First-principles data

r²SCAN predicts that Nb2MnFe3 (P63/mmc, #194) has an unscreened plasma energy of the conduction electrons of 2.23 eV, a minimum unscreened plasma energy over polarizations of 1.79 eV, a lowest plasmon energy of 9.58 eV, a −ε1/ε2 at 633 nm of 0.10, a solar absorptance of an opaque sample of 36 % and a visible light transmittance of a 10 nm film of 15 %. r²SCAN gives Hf3NiAl3Si2 (P-62m) an unscreened plasma energy of the conduction electrons of 2.95 eV, a minimum unscreened plasma energy over polarizations of 2.23 eV, a lowest plasmon energy of 18.26 eV, a solar absorptance of an opaque sample of 45 %, a visible light transmittance of a 10 nm film of 20 % and a width of the energy range where the principal components of Re ε differ in sign of 0.00 eV. r²SCAN gives lithium monoboride (P63/mmc, #194) an unscreened plasma energy of the conduction electrons of 4.89 eV, a minimum unscreened plasma energy over polarizations of 2.56 eV, a lowest plasmon energy of 7.21 eV, a −ε1/ε2 at 633 nm of 1.6, a solar absorptance of an opaque sample of 53 % and a visible light transmittance of a 10 nm film of 56 %. r²SCAN predicts that Pt2Al (Pnma, #62) has an unscreened plasma energy of the conduction electrons of 4.18 eV, a minimum unscreened plasma energy over polarizations of 3.33 eV, a −ε1/ε2 at 633 nm of 0.18, a solar absorptance of an opaque sample of 40 %, a visible light transmittance of a 10 nm film of 23 % and an absorptive part ε2 of the interband dielectric function averaged from 800 to 2500 nm of 39. r²SCAN predicts that YbNi4As2 (P42/mnm, #136) has an unscreened plasma energy of the conduction electrons of 3.00 eV, a minimum unscreened plasma energy over polarizations of 2.79 eV, a lowest plasmon energy of 17.52 eV, a −ε1/ε2 at 633 nm of 0.16, a solar absorptance of an opaque sample of 41 % and a visible light transmittance of a 10 nm film of 32 %. r²SCAN gives RhPt2Zn (P4/mmm) an unscreened plasma energy of the conduction electrons of 6.46 eV, a minimum unscreened plasma energy over polarizations of 6.12 eV, a −ε1/ε2 at 633 nm of 0.98, a solar absorptance of an opaque sample of 27 %, a visible light transmittance of a 10 nm film of 21 % and a width of the energy range where the principal components of Re ε differ in sign of 0.00 eV. r²SCAN gives ScNi4Pt (F-43m, #216) an unscreened plasma energy of the conduction electrons of 3.48 eV, a −ε1/ε2 at 633 nm of 0.37, a solar absorptance of an opaque sample of 36 %, a visible light transmittance of a 10 nm film of 22 % and an absorptive part ε2 of the interband dielectric function averaged from 800 to 2500 nm of 57. r²SCAN predicts that PdAg4Au5 (P4/mmm, #123) has an unscreened plasma energy of the conduction electrons of 7.66 eV, a minimum unscreened plasma energy over polarizations of 6.87 eV, a −ε1/ε2 at 633 nm of 1.6, a solar absorptance of an opaque sample of 23 %, a visible light transmittance of a 10 nm film of 45 % and a width of the energy range where the principal components of Re ε differ in sign of 0.00 eV. r2SCAN+rVV10 gives PdSn4As2 (C2/m, #12) an unscreened plasma energy of the conduction electrons of 4.51 eV, a minimum unscreened plasma energy over polarizations of 1.83 eV, a lowest plasmon energy of 15.05 eV, a solar absorptance of an opaque sample of 43 %, a visible light transmittance of a 10 nm film of 21 % and a width of the energy range where the principal components of Re ε differ in sign of 0.82 eV. r²SCAN gives VCu2 (I4/mmm) an unscreened plasma energy of the conduction electrons of 5.12 eV, a lowest plasmon energy of 13.01 eV, a −ε1/ε2 at 633 nm of 0.06, a solar absorptance of an opaque sample of 39 %, a visible light transmittance of a 10 nm film of 23 % and an absorptive part ε2 of the interband dielectric function averaged from 800 to 2500 nm of 32. r²SCAN gives Y2Cu2Au (C2/m, #12) an unscreened plasma energy of the conduction electrons of 3.64 eV, a minimum unscreened plasma energy over polarizations of 2.66 eV, a lowest plasmon energy of 12.36 eV, a −ε1/ε2 at 633 nm of 0.82, a solar absorptance of an opaque sample of 35 % and a visible light transmittance of a 10 nm film of 39 %. r²SCAN predicts that ScGa5 (Cmmm) has an unscreened plasma energy of the conduction electrons of 6.73 eV, a minimum unscreened plasma energy over polarizations of 6.07 eV, a lowest plasmon energy of 14.26 eV, a −ε1/ε2 at 633 nm of 0.66, a solar absorptance of an opaque sample of 22 % and a visible light transmittance of a 10 nm film of 10 %. r²SCAN predicts that Sc4RhPd2 (R-3m, #166) has an unscreened plasma energy of the conduction electrons of 3.54 eV, a minimum unscreened plasma energy over polarizations of 3.33 eV, a lowest plasmon energy of 11.48 eV, a −ε1/ε2 at 633 nm of 0.22, a solar absorptance of an opaque sample of 45 % and a visible light transmittance of a 10 nm film of 38 %. r²SCAN gives ScRhAl (Pnma) an unscreened plasma energy of the conduction electrons of 3.65 eV, a minimum unscreened plasma energy over polarizations of 2.06 eV, a lowest plasmon energy of 15.04 eV, a solar absorptance of an opaque sample of 40 %, a visible light transmittance of a 10 nm film of 23 % and a width of the energy range where the principal components of Re ε differ in sign of 0.00 eV. r²SCAN gives Fe5Zn4 (I4/mmm, #139) an unscreened plasma energy of the conduction electrons of 5.66 eV, a minimum unscreened plasma energy over polarizations of 5.58 eV, a lowest plasmon energy of 15.29 eV, a −ε1/ε2 at 633 nm of 0.52, a solar absorptance of an opaque sample of 34 % and a visible light transmittance of a 10 nm film of 30 %. r²SCAN predicts that Nb3GeB (Cmcm, #63) has an unscreened plasma energy of the conduction electrons of 2.93 eV, a minimum unscreened plasma energy over polarizations of 2.79 eV, a lowest plasmon energy of 20.25 eV, a solar absorptance of an opaque sample of 44 %, a visible light transmittance of a 10 nm film of 24 % and a width of the energy range where the principal components of Re ε differ in sign of 0.00 eV.